{"formula": "freestanding (111)-oriented Hf0.5Zr0.5O2 thin film 5 cation layers thick, cut from the ferroelectric orthorhombic Pca2_1 phase", "case": "c is the polar axis, cation planes alternate between Hf and Zr, top and bottom surfaces each carry 1 excess O as peroxide per cell (45 Å²)", "xc": "r²SCAN+rVV10", "remark": "not checked against measurements; the k-mesh can miss a band edge", "electron affinity from the bulk CBM at the positive polar surface [eV]": 1.96, "bulk-based EA of the negatively polarized surface [eV]": 3.85}
{"formula": "t-ZrO2 (110) slab in vacuum (P42/nmc, 4 cation layers)", "case": "planes indexed using lattice constants 3.6, 3.6, 5.2 Å, after adsorption of 2 H2O on each face of the 26 Å² cell", "xc": "r²SCAN+rVV10", "remark": "not checked against measurements; sensitive to the arrangement of H; the k-mesh can miss a band edge", "E_vac − E_CBM(bulk) averaged over both faces [eV]": 1.40}
{"formula": "a free-standing (010) film of 8 cation layers cut from polar orthorhombic (Pmn21) HfO2", "case": "indexed on a 3.4 × 5.1 × 3.8 Å cell, bare", "xc": "r²SCAN+rVV10", "remark": "not checked against measurements; it may have no barrier to the lower form; only metastable; the k-mesh can miss a band edge", "E_vac − E_CBM(bulk) averaged over both faces [eV]": 3.57}